At the HISS level, an O vacancy near the interface of Al-doped HfO2/SiO2 on Si(001) (0.8 Å into the amorphous SiO2 from interface 2, the first interface of SiO2 with HfO2, total charge 0, reaction: Si-Si + H2 → Si-H + H-Si) (remark: one path at one site in one model; an end point may not be fully relaxed; may include a change elsewhere in the stack; not checked against measurements) shows an E_IS − E(site⁰) − E(H2, gas) of 0.15 eV.